First-principles data

Calculations on I incorporated on the S sublattice (IS) in tetragonal BeCu2SiS4 (No. 121) (1/20 substitution) with mTASK yield a cell spin magnetic moment of 1 μ_B and a maximum local spin moment of 0.306 μ_B.